Computed values

Task: estimate the PBE result for the (11-20) surface of RuIr (P-6m2) (5.4 Å film).
Answer: E_vac − EF 4.8 eV

Task: estimate the PBEsol result for the B2 ruthenium aluminide (1 1 0) surface (film thickness 6.4 Å).
Answer: E_vac − EF 4.8 eV

Task: estimate the LDA result for the Ni2S2Tl (1 0 1) surface (I4/mmm, no. 139) (film thickness 7.1 Å).
Answer: E_vac − EF 4.9 eV

Task: estimate the LDA result for the CoMoTi (0 1 0) surface (Ima2, no. 46) (film thickness 5.8 Å).
Answer: E_vac − EF 3.4 eV